Computed values

| crystal | symmetry | functional | mean imaginary dielectric constant ε₂ due to interband transitions at wavelengths of 800 to 2500 nm |
|---|---|---|---|
| orthorhombic SmRhBi | Pnma | r²SCAN | 18 |